DFT results

formula	system	functional	remark	result
(-111) facet of monoclinic HfO2 bearing 2.3 terminal and 2.3 bridging hydroxyl (OH) groups per square nanometer	reaction O-H* + HfCp(NMe2)3 → O-Hf(NMe2)3* + CpH (HfCp(NMe2)3 = (cyclopentadienyl)tris(dimethylamido)hafnium), supercell area of 1.31 nm²	rev-vdW-DF2//r2SCAN+rVV10	not checked against measurements; the gaseous product is hardly bound there	reaction energy (from the separated reactants to the adsorbed products) -1.07 eV
clean TiN(100) surface	reaction MoO2Cl2 → MoO2Cl* + Cl* at a full inhibitor layer of iodoethane (bound by EtI → C2H5* + I*; 1.7 per nm²), supercell area of 1.78 nm²	r2SCAN+rVV10	not checked against measurements	transition-state energy (relative to the separated reactants) -3.24 eV; activation barrier (from the adsorbed state) 0.43 eV; shift of the transition-state energy by the inhibitor (inhibited less uninhibited surface, each at its best site) 0.72 eV; reaction energy (from the separated reactants to the adsorbed products) -3.51 eV